DFT results

Calculations on Sn2Ge2SeSTe2 in Pm with r2SCAN+rVV10 yield a formation energy of -0.23 eV/atom. Calculations on AuPt2Sr4Zn in P-6m2, hexagonal with r2SCAN+SOC (remark: doubtful: it includes the strain energy of another functional's geometry) yield a formation energy of -0.63 eV/atom. With SG4, we obtain for ordered InSe0.5S0.5 in P4/mmm, tetragonal ((3+3) SL) a formation energy of -0.40 eV/atom. With DFT-r2SCAN, we obtain for ZrCuSiAs-type AsLaOZn a formation energy of -2.12 eV/atom. Calculations on PtSi2Ti in Cmcm, orthorhombic with SevenNet-0 (machine-learned potential) (remark: doubtful: it relaxed to a cell whose proportions differ from the given one's by over 8%) yield a formation energy of -0.63 eV/atom. Calculations on MgO3Sn in Cmcm, orthorhombic with DFT-HSE06 yield a formation energy of -1.98 eV/atom. Calculations on ordered TaZrInAl0.5Ga0.5 in P4mm, tetragonal ((1+1) SL) with DFT-PBEsol yield a formation energy of -0.22 eV/atom. Calculations on HfTiO in P2/m (1 + 1 superlattice) with DFT-HSE06 (remark: doubtful: it includes the strain energy of another functional's geometry) yield a formation energy of -1.84 eV/atom. With SevenNet-l3i5 (machine-learned potential), we obtain for OSc2Zr in P6_3/mmc, hexagonal (remark: doubtful: it relaxed to a cell whose proportions differ from the given one's by over 8%) a formation energy of -1.23 eV/atom. Calculations on full-Heusler Ru2SiV with RPA@PBEsol (remark: not the ground state; doubtful: it includes the strain energy of another functional's geometry) yield a formation energy of -0.57 eV/atom. Calculations on wolframite-type MnMoO4 in P2/c, monoclinic with DFT-PBEsol yield a formation energy of -1.90 eV/atom. In the lab, MnMoO4 (C2/m) shows a formation enthalpy of -284.8 kcal/mol (298 K, solution calorimetry). With AM05, we obtain for Co3Ge2RuSi2Y2 in Pmm2, orthorhombic ((1+1) SL) (remark: doubtful: it includes the strain energy of another functional's geometry) a formation energy of -0.78 eV/atom. With DFT-PBEsol, we obtain for quaternary Heusler CoFeGaMn in F-43m, cubic ((1+1) SL) a formation energy of -0.15 eV/atom. Calculations on Cs6Se5Te in P31m, trigonal with WC (remark: doubtful: it includes the strain energy of another functional's geometry) yield a formation energy of -1.11 eV/atom. With DFT-PBEsol, we obtain for ordered Hf0.5Zr0.5Si0.5Ge0.5Se4 in P2, monoclinic ((2+2) SL) a formation energy of -0.67 eV/atom. With DFT-HSE06, we obtain for AlOTi2 in P6_3/mmc, hexagonal a formation energy of -1.53 eV/atom. Calculations on Au3InPd in P3m1, trigonal with DFT-PBEsol yield a formation energy of -0.08 eV/atom. Calculations on NbMoS4 in R-3m (1 + 1 superlattice) with r2SCAN+D3(BJ) yield a formation energy of -0.98 eV/atom. Calculations on ordered InSeTe0.5S0.5 in Cm, monoclinic ((1+1) SL) with DFT-r2SCAN yield a formation energy of -0.46 eV/atom. With DFT-PBEsol, we obtain for FeNiZn4Cd2 in P4/mmm a formation energy of 0.06 eV/atom. Calculations on AgCoCuSn in Pmmm, orthorhombic with SevenNet-0 (machine-learned potential) (remark: doubtful: it relaxed to a cell whose proportions differ from the given one's by over 8%) yield a formation energy of 0.15 eV/atom. Calculations on Ag8Bi2InSb in P-4m2, tetragonal ((2+2) SL) with PET-OMAD-S (machine-learned potential) yield a formation energy of 0.05 eV/atom. With PET-MAD-S 1.6 (machine-learned potential), we obtain for ordered Ta1.5Nb1.5Te in R32, rhombohedral ((1+1) SL) a formation energy of -0.09 eV/atom. Calculations on MgN2Si in Cm, monoclinic with WC (remark: doubtful: it includes the strain energy of another functional's geometry) yield a formation energy of -1.28 eV/atom. With DFT-HSE06, we obtain for CaHMgSb in P-6m2, hexagonal a formation energy of -0.63 eV/atom. Calculations on AuLi2Sb in F-43m, cubic with PET-MAD-S 1.6 (machine-learned potential) yield a formation energy of -0.58 eV/atom. With DFT-r2SCAN, we obtain for As2Ir2LaY in Imm2, orthorhombic ((1+1) SL) a formation energy of -1.15 eV/atom. Calculations on Ga4Se4TeS in Pmm2 (2 + 2 superlattice) with DFT-HSE06 yield a formation energy of -0.66 eV/atom. With PET-OMat-S (machine-learned potential), we obtain for InNb4Ti in Amm2, orthorhombic a formation energy of 0.04 eV/atom. Calculations on ordered ZnGa0.5Al0.5 in C2/m, monoclinic with r2SCAN-L (remark: doubtful: it includes the strain energy of another functional's geometry) yield a formation energy of 0.08 eV/atom. With SOGGA, we obtain for Ti2Co3Ir3 in R-3m (1 + 1 superlattice) a formation energy of -0.47 eV/atom. With DFT-HSE06, we obtain for MgSe in P4_2/mnm, tetragonal a formation energy of -1.40 eV/atom. Measurements on MgSe (phase not stated) find a formation enthalpy of -272.9 kJ/mol.